{"formula": "reaction Mo(PhEt)2* + O* → Mo(cyclo[C(CHCH3)CHCHCHCHCH])(PhEt)* + OH* on Mo(321) precovered with 7.8 O per nm²", "case": "1.67 nm² cell, PhEt: ethylbenzene", "xc": "optB88-vdW//rev-vdW-DF2", "remark": "the same calculation in rev-vdW-DF2 missed its lab check on clean surfaces' barriers; the barrier may be far too high, as the path may not begin at the reactant's lowest pose; the clean surface was searched harder than the layer; only an estimate, as no saddle converged; it binds differently on the clean surface; the clean surface's cell may differ in width", "energy of the transition state less that on the clean surface, both relative to the gas [eV]": 3.92}
{"formula": "reaction Ru(dmbd)(CO)3* → Ru(CH3C(CH2)C(CH2)CH2)(CO)3* + H* on Ru(10-15) precovered with 1.2 dmbd per nm²", "case": "1.69 nm² cell, dmbd: 2,3-dimethylbutadiene", "xc": "rev-vdW-DF2", "remark": "this method missed its lab check on clean surfaces' barriers; the clean surface was searched harder than the layer; it binds differently on the clean surface", "energy of the transition state less that on the clean surface, both relative to the gas [eV]": 0.96}
{"formula": "the reaction Ti(CH3)2Cp2* + H* → Ti(CH3)2(Cp)* + CpH* on Si-terminated C54-TiSi2(111) precovered with 13.2 H per nm²", "case": "1.82 nm² cell", "xc": "rev-vdW-DF2", "remark": "this method missed its lab check on clean surfaces' barriers; the layer has a lower arrangement that the search missed; the surface itself rearranges; the layer rearranges into a lower form than its reference; the search may have missed a lower arrangement of the layer; may include a further rebuilding of the surface; only an estimate, as no saddle converged; the clean surface's cell may differ in width; the clean surface's value is doubtful", "energy of the transition state less that on the clean surface, both relative to the gas [eV]": -0.33}
{"formula": "reaction SiH4* → SiH3* + H* on Ru/Si-terminated CsCl-type RuSi(110) precovered with 13.4 O per nm²", "case": "0.97 nm² surface supercell", "xc": "rev-vdW-DF2", "remark": "this method missed its lab check on clean surfaces' barriers; the layer has a lower arrangement that the search missed; the surface itself rearranges; counts from the reactant's rearranged layer; the top may be too high, as its layer is in a higher form than the reactant's; may include a further rebuilding of the surface; DFT didn't follow the whole path; an earlier saddle may be higher; it binds differently on the clean surface", "energy of the transition state less that on the clean surface, both relative to the gas [eV]": 1.52}
{"formula": "cleavage of N2H4* to 2 NH2* on Rh(211) at 1.7 EtCp nm⁻² precoverage", "case": "1.78 nm² surface supercell", "xc": "rev-vdW-DF2", "remark": "this method missed its lab check on clean surfaces' barriers; the clean surface's cell may differ in width", "energy of the transition state less that on the clean surface, both relative to the gas [eV]": 0.26}
{"formula": "reaction Ir(MeCp)(cod)* → Ir(cod)* + (MeCp)* on Ir(111) precovered with 3.7 NH per nm²", "case": "1.61 nm² cell, cod: 1,5-cyclooctadiene", "xc": "RPBE//rev-vdW-DF2", "remark": "the layer has a lower arrangement that the search missed; the barrier may be too high, as the path starts above the reactants' lowest state; the search may have missed a lower arrangement of the layer; the saddle is mainly another motion than the bond's breaking; it binds differently on the clean surface; the clean surface's value is doubtful", "energy of the transition state less that on the clean surface, both relative to the gas [eV]": 0.59}
{"formula": "SiCl4* → SiCl3* + Cl* on Ni/Si-terminated NiSi(111) with 0.6 iPr-dad per nm²", "case": "1.54 nm² cell, iPr-dad: 1,4-diisopropyl-1,4-diazabutadiene", "xc": "r2SCAN+rVV10//rev-vdW-DF2", "remark": "the same calculation in rev-vdW-DF2 missed its lab check on clean surfaces' barriers; the saddle is mainly another motion than the bond's breaking; the clean surface's cell may differ in width", "energy of the transition state less that on the clean surface, both relative to the gas [eV]": -0.23}
{"formula": "reaction Ni(tmeda)Cl2* → NiCl2* + tmeda* on Al/Ni-terminated NiAl(110) precovered with 11.0 H per nm²", "case": "1.64 nm² cell, tmeda: tetramethylethylenediamine", "xc": "r2SCAN+rVV10//rev-vdW-DF2", "remark": "the same calculation in rev-vdW-DF2 missed its lab check on clean surfaces' barriers; the clean surface's value is doubtful; only an estimate, as no saddle converged; may be bound too weakly, as this method favours another spin; it binds differently on the clean surface", "energy of the transition state less that on the clean surface, both relative to the gas [eV]": 0.09}
{"formula": "elementary step SiHCl3* → SiHCl2* + Cl* on CoSi(100) (Co/Si termination, CO precoverage 3.4 nm⁻²)", "case": "1.17 nm² surface supercell", "xc": "RPBE//rev-vdW-DF2", "remark": "only an estimate, as no saddle converged; the clean surface's value is doubtful", "energy of the transition state less that on the clean surface, both relative to the gas [eV]": -0.06}